compound, case, theory, "distance from the P atom to its nearest neighbour, Se (charge +3) [Å]", "distance from the P atom to its nearest neighbour, Zn (charge +1) [Å]", "distance from the P atom to its nearest neighbour, Se (charge 0) [Å]", "distance from the P atom to its nearest neighbour, Zn (charge -1) [Å]"
zincblende zinc monoselenide, P interstitial, HSE06 hybrid DFT, 2.30, 2.24, 2.20, 2.25